Simulation summary

| Compound | Case | Theory | Remark | Result |
|---|---|---|---|---|
| Sr-substituted polar orthorhombic HfO2 with Sr on 3.12% of cation sites and 1.56% of the O sites vacant to compensate it | (111) film at -3% biaxial strain, one quasi-random Hf31SrO63 cell, uniform polarization reversal through the tetragonal structure | HSE06 on r²SCAN+rVV10 geometries | the tetragonal structure is no minimum here, so the path may pass by others | calculated band gap Eg (at the transition state) 5.13 eV |
| hydrogenated amorphous carbon (a-C:H, 36 at.% H, C96H54 cell) | reaction C=C + HF → C(F)-CH of one molecule with one C=C bond, at one 1.37 Å bond picked for a low product, with the attacked C bonded to 1 H and 2 C, and the double bond's other C to 3 C at angles of 108° and 127° to the bond | transition-state theory on r²SCAN+rVV10 | not checked against measurements; the glass is a bond-switching model; no tunnelling or back reaction | common logarithm of the preexponential factor A in s⁻¹ (T = 900 °C, zero-point contribution included) 12.3 |
| process CdO(g) + e⁻ → Cd⁺(g) + O(g) + 2e⁻ | - | PBE0-D3(BJ)//ωB97X-D3(BJ) | not checked against measurements; the neutral has a lower form | 0 K thermochemical threshold energy 9.61 eV |
| interstitial N2 in amorphous InGaZnO_x (In:Ga:Zn = 4:1:1) | at a site beside a void where it rests at charge 0 as an N2 molecule, with N bonded to Zn at 2.42 Å, and N bonded to no metal, Fermi level at the conduction band minimum, against N2 gas | HSE06 (relaxed in HSE06) | a learned potential made the glass; not checked against measurements; without dispersion; one site in one model | E_f (q = 0) 1.27 eV |
| amorphous oxide with a metal composition of In:Ga:Zn = 5:1:3 | hydroxyl's O at interstitial H (charge +1) | r2SCAN | such values missed their lab check; a learned potential made the glass; some sites aren't minima in HSE06; some sites include a lasting rearrangement of the glass | mean absolute nuclear quadrupole coupling constant C_Q of oxygen-17 across 16 sites 5.09 MHz; ¹⁷O C_Q magnitude (min of 16 sites) 3.75 MHz; upper end of the range of ¹⁷O C_Q magnitudes across 16 sites 7.13 MHz; 1σ scatter of absolute ¹⁷O C_Q values over 16 sites 1.12 MHz; average absolute ¹⁷O quadrupole coupling constant C_Q for the 6 sites where O is bonded to 2 In and 1 Zn 5.29 MHz; size of the quadrupole coupling C_Q of ¹⁷O (mean over the 5 sites where it's bonded to 3 In) 4.84 MHz |
| an O vacancy in a stack of amorphous SiO2 between TiN(001) electrodes with 1.7 more O per nm² | 10.1 Å from the electrode's outer plane at interface 1, in the amorphous SiO2, at a site bonded to 2 Si, 8.6×10¹³ per cm² | r2SCAN | one site in one model | charge state adopted at the electrode's Fermi energy 0.00 e; number of electrons transferred from the defect to the electrode (Bader) 0.00; nearest Si-Si distance spanning the vacancy 2.60 Å |
| F-43m phase of SiGe with In-for-Ge substitution at 6.25% of the Ge positions (doping level 1.5×10²¹ cm⁻³) | ordered alloy, periodic array of neutral dopants, at the undoped r2SCAN lattice, no spin-orbit coupling | LAK on r²SCAN geometries | the same calculation in HSE06 missed its lab check | optical effective mass of the undoped host at the same hole concentration in the rigid-band approximation 0.363 m_0; unscreened plasma energy of the undoped host in the rigid-band approximation at the same hole concentration 2.36 eV |
| amorphous In-Ga-Zn oxide (In:Ga:Zn = 3:1:1) | O atom (neighbours Ga at 1.91 Å (which has 4 O), In at 2.16 Å (5 O), In at 2.18 Å (6 O), In at 2.33 Å (6 O); 2.5 Å from the defect) at an O vacancy (charge 0; the missing O was bonded to 3 In and 1 Ga; nearest metals In at 2.1 Å, In at 2.1 Å, Ga at 2.2 Å, In at 2.4 Å and In at 2.6 Å) | r²SCAN ΔSCF | not checked against measurements; a learned potential made the glass; it may ionize in a larger cell | O 1s core-level binding energy shift relative to the O average in the defect-free film 0.32 eV |
| clean RuAl(110) | surface Ru atom (bonded to 6 Al and 4 Ru, and to C and O of the adsorbate; 0.1 Å above the adsorbate-free surface's top heavy atom) beside intact adsorbed CF3COOH, coverage 1.00 per nm² | RPBE ΔSCF on r²SCAN+rVV10 geometries | its lab check passed, but had no case like this; its calibration, in a metal, may not carry over | Ru 3d5/2 binding energy (referenced to the Fermi level, calibrated to one measured line) 279.20 eV |
| bare CoSi2(111) slab whose topmost trilayer is Si–Co–Si | O atom (bonded to C, and to Si of the surface) of intact adsorbed COS, coverage 0.91 per nm² | r²SCAN ΔSCF on r²SCAN+rVV10 geometries | its lab check passed, but had no case like this; at best metastable, as a reacted form is lower | O 1s binding energy (referenced to the Fermi level, calibrated to one measured line) 531.59 eV |
| (101)-oriented alpha-cristobalite SiO2 with 4.9 Q3 Si-OH surface sites per nm² | band of the Si-O stretch of OH bonded to Si (mixed with the bend of OH bonded to Si; motion of the slab's own bonds; 5 modes per cell) at the reacting site before the step O-H* + HfBr4 → O-HfBr3* + HBr, 1.6 nm² cell | r²SCAN+rVV10 | such values missed their lab check in r2SCAN+rVV10 | intensity-weighted band center in the harmonic approximation 917 cm^-1; harmonic frequency ω of the deuterated analog (D for H) 880 cm^-1 |
| gas-phase silylation reaction TiBr4 + Si2H6 → Ti(SiH3)Br3 + SiH3Br | - | CCSD(T)//ωB97X-D3(BJ) | not checked against measurements; its basis overbinds saddles with such heavy atoms, so the barrier is probably too low | enthalpy of activation at 298 K (singlet pathway, from separated reactants) 166.7 kJ mol⁻¹ |
| bare Pt(111) | one impact of a neutral 6.8 eV Xe atom, incident at 45° from the normal, on a line that passes 1.31 Å from Pt at the top and 1.61 Å from Pt at the top, slab at 0 K, depths below the host's highest atom, negative above it | r²SCAN molecular dynamics | one trajectory, not a mean | distance from the impinging particle to its closest neighbor after 129.2 fs of simulation time 2.29 Å; distance from the impinging particle to its closest neighbor after 135 fs of simulation time 2.30 Å; distance from the impinging particle to its closest neighbor after 191.3 fs of simulation time 2.96 Å; distance from the impinging particle to its closest neighbor after 243.1 fs of simulation time 3.29 Å; distance from the impinging particle to its closest neighbor after 294.7 fs of simulation time 4.00 Å; distance from the impinging particle to its closest neighbor after 346.7 fs of simulation time 4.67 Å |
| decomposition of surface-bound CH3C(O)CHC(O)CH2O to surface-bound CH3C(O)CHC(O)CHO and hydrogen adatom on Cu(111) | - | optB88-vdW//rev-vdW-DF2 | the same calculation in rev-vdW-DF2 missed its lab check | energy barrier for the surface reaction from the adsorbed initial state 0.94 eV |
| polar orthorhombic (Pca21) HfO2 with Sr on 6.25% of the cation sites and compensating vacancies on 3.12% of the O sites | stress-free, one quasi-random Hf30Sr2O62 cell, uniform polarization reversal with the polar and spacer layers swapping roles | LDA | not checked against measurements | activation barrier for ferroelectric switching 66.5 meV per formula unit; E_reversed − E_initial (dopants fixed in place) 57.8 meV per formula unit; Psp (half the switching charge along c) 46.6 μC/cm2 |
| the reaction Ru(CH3)(CO)* → Ru(CH3)* + CO* on Ru(0001) | - | rev-vdW-DF2 | this method missed its lab check | energy barrier for the surface reaction from the adsorbed initial state 0.30 eV |